Simulation summary

We ran r²SCAN on La2Y2Co (space group C2/m) and found that its stiffness coefficient c44 is 21.3 GPa, its stiffness coefficient c55 is 9.0 GPa, its stiffness coefficient c66 is 9.6 GPa, its stiffness coefficient c15 is 1.4 GPa, its stiffness coefficient c25 is 8.7 GPa and its stiffness coefficient c35 is 0.3 GPa.